Simulation summary

- amorphous Si₅₂N₅₆H₁₆ (a model of Si-rich SiN:H at 13 at.% H concentration), reaction Si-Si + HCl → Si-Cl + H-Si of one molecule with one Si-Si bond, at one 2.28 Å bond picked as typical, with the attacked Si bonded to 2 N and 2 Si, and the leaving Si to 2 N and 2 Si at angles of 86°, 102° and 119° to the bond: transition-state theory on r2SCAN+rVV10 (remark: not checked against measurements; the glass is a bond-switching model; other bonds change too; may be several orders of magnitude too high; the highest of 2 saddles; the attacked bond doesn't fully break; no tunnelling or back reaction) log₁₀ of the elementary-step rate constant in s⁻¹ once the molecule has reached the bond, at 25 °C -5.1, reaction rate per bond at 25 °C in equilibrium with a gas reservoir at 1 bar (log10 of the value in s⁻¹) -17.5
- GeO₂ glass, reaction Ge-O + HBr → Ge-Br + H-O of one molecule with one Ge-O bond, at one 1.74 Å bond picked for a low product, with the attacked Ge bonded to 4 O, and the leaving O to 2 Ge at an angle of 136° to the bond: transition-state theory on r2SCAN+rVV10 (remark: not checked against measurements; a learned potential made the glass; may be several orders of magnitude too high; the attacked bond doesn't fully break; no tunnelling or back reaction) log₁₀ of the elementary-step rate constant in s⁻¹ once the molecule has reached the bond, at 25 °C 3.5, reaction rate per bond at 25 °C in equilibrium with a gas reservoir at 1 bar (log10 of the value in s⁻¹) 3.2